Simulation summary

Calculations on amorphous 80.9HfO2–9.3La2O3–9.8SiO2 (mol%) with r2SCAN+rVV10 (remark: a learned potential made the glass) yield an optical dielectric constant of 4.11 and a static dielectric constant κ of 19.1.
Calculations on amorphous 49Na2O–1La2O3–50B2O3 (mol%) with r2SCAN+rVV10 (remark: a learned potential made the glass) yield an optical dielectric constant of 2.23 and a static dielectric constant κ of 6.34.
Calculations on amorphous 50HfO2–31ZrO2–19SiO2 (mol%) with r2SCAN+rVV10 (remark: a learned potential made the glass) yield an optical dielectric constant of 4.07 and a static dielectric constant κ of 18.0.
With r2SCAN+rVV10, we obtain for amorphous 54.1HfO2–17.6Al2O3–28.2SiO2 (mol%) (remark: a learned potential made the glass) an optical dielectric constant of 3.37 and a static dielectric constant κ of 11.4.
With r2SCAN+rVV10, we obtain for amorphous Hf50Zr27Al13Nb10 oxide (remark: a learned potential made the glass) an optical dielectric constant of 4.35 and a static dielectric constant κ of 19.2.
With r2SCAN+rVV10, we obtain for amorphous Si31As19Se37Te13 (remark: a learned potential made the glass) an optical dielectric constant of 6.66 and a static dielectric constant κ of 8.91.
With r2SCAN+rVV10, we obtain for amorphous Si45Ba30B18La7 oxide (remark: a learned potential made the glass) an optical dielectric constant of 2.72 and a static dielectric constant κ of 8.97.
With r2SCAN+rVV10, we obtain for amorphous Si54N46 at 2.952 g/cm³ (remark: a learned potential made the glass) an optical dielectric constant of 7.16 and a static dielectric constant κ of 12.4.
Calculations on amorphous Hf0.91Si0.09O1.405N0.396 with r2SCAN+rVV10 (remark: a learned potential made the glass) yield an optical dielectric constant of 4.79 and a static dielectric constant κ of 21.0.
With r2SCAN+rVV10, we obtain for amorphous Al62Si38 oxide (remark: a learned potential made the glass) an optical dielectric constant of 2.56 and a static dielectric constant κ of 6.57.
Calculations on amorphous 95.8HfO2–4.2Al2O3 (mol%) with r2SCAN+rVV10 (remark: a learned potential made the glass) yield an optical dielectric constant of 4.25 and a static dielectric constant κ of 19.3.
With r2SCAN+rVV10, we obtain for amorphous Al50Si50 oxynitride with 8% N (remark: a learned potential made the glass) an optical dielectric constant of 2.60 and a static dielectric constant κ of 6.40.
With r2SCAN+rVV10, we obtain for amorphous 66SiO2–25TiO2–9SrO (mol%) (remark: a learned potential made the glass) an optical dielectric constant of 2.76 and a static dielectric constant κ of 7.05.
Calculations on amorphous 57ZrO2–21.8HfO2–17.6BaO–3.6Sc2O3 (mol%) with r2SCAN+rVV10 (remark: a learned potential made the glass) yield an optical dielectric constant of 4.21 and a static dielectric constant κ of 19.8.
With r2SCAN+rVV10, we obtain for amorphous Ta59Nb41 oxide (remark: a learned potential made the glass) an optical dielectric constant of 4.27 and a static dielectric constant κ of 23.0.
With r2SCAN+rVV10, we obtain for amorphous 63.9SiO2–19Na2O–17B2O3 (mol%) (remark: a learned potential made the glass) an optical dielectric constant of 2.20 and a static dielectric constant κ of 5.19.
Calculations on amorphous 29Al2O3–23.7La2O3–36.6HfO2–10.7ZrO2 (mol%) with r2SCAN+rVV10 (remark: a learned potential made the glass) yield an optical dielectric constant of 3.86 and a static dielectric constant κ of 18.7.
With r2SCAN+rVV10, we obtain for amorphous Si55Ge34Ca11 oxide (remark: a learned potential made the glass) an optical dielectric constant of 2.45 and a static dielectric constant κ of 5.52.
Calculations on amorphous 29.9Al2O3–49.4SiO2–20.8HfO2 (mol%) with r2SCAN+rVV10 (remark: a learned potential made the glass) yield an optical dielectric constant of 2.77 and a static dielectric constant κ of 8.21.
With r2SCAN+rVV10, we obtain for amorphous 59.2ZrO2–19.1Sc2O3–12.5Ta2O5–9.2MgO (mol%) (remark: a learned potential made the glass) an optical dielectric constant of 4.52 and a static dielectric constant κ of 21.5.
With r2SCAN+rVV10, we obtain for amorphous 79.5ZnO–20.5In2O3 (mol%) (remark: a learned potential made the glass) an optical dielectric constant of 4.48 and a static dielectric constant κ of 14.9.
With r2SCAN+rVV10, we obtain for amorphous Si0.57Al0.24Zr0.1B0.09O1.427N0.272 (remark: a learned potential made the glass) an optical dielectric constant of 2.80 and a static dielectric constant κ of 6.35.
Calculations on amorphous 56HfO2–44TiO2 (mol%) with r2SCAN+rVV10 (remark: a learned potential made the glass) yield an optical dielectric constant of 4.82 and a static dielectric constant κ of 22.2.
Calculations on amorphous Al92Si8 oxide with r2SCAN+rVV10 (remark: a learned potential made the glass) yield an optical dielectric constant of 2.82 and a static dielectric constant κ of 8.67.